| crystal | space group | system | method | remark | result |
|---|---|---|---|---|---|
| YAlN2 | P3m1 | +3% biaxial strain in the (0001) plane | LDA | - | total energy per atom referenced to zero strain 11.50 meV atom⁻¹; mean biaxial stress (tension positive) 4.303 GPa |
| ordered Sn0.5Si0.5O2 | I41md | - | PBEsol | - | average electron effective mass 0.28 m₀ |
| B2AlP2Sb | P3m1 | - | LDA | - | Voigt–Reuss–Hill shear modulus 77.88 GPa; VRH Young's modulus 189.7 GPa; c11 218.0 GPa; c12 54.77 GPa; c13 49.07 GPa |
| In2AlN3 | I-4m2 | - | PBEsol | without LO-TO splitting | highest Γ-point phonon frequency 645 1/cm |